Computed values

formula & system & functional & remark & Si-O distance at the transition state (a bond that the reaction forms) [Å] & O-H distance at the transition state (a bond that the reaction forms) [Å] & I-H distance at the transition state (a bond that the reaction forms) [Å] & O-H distance at the transition state (a bond that the reaction breaks, shorter of two) [Å] & O-H distance at the transition state (a bond that the reaction breaks, longer of two) [Å] & Si-I distance at the transition state (a bond that the reaction breaks) [Å] \\
\hline
dimerized Si(100)-(2×1) with one terminal Si-I bond per dimer atom & etch step (*Si)2(*SiI)SiI + H2O(g) + H2O(g) → (*Si)2(*SiI)Si(OH) + HI(g) + H2O(g) (H2O replacing I, with a second H2O as the proton's relay), 1.18 nm² supercell & r2SCAN+rVV10 & includes the strain of a crowded layer & 1.74 & 1.11 & 2.27 & 1.02 & 1.29 & 3.32 \\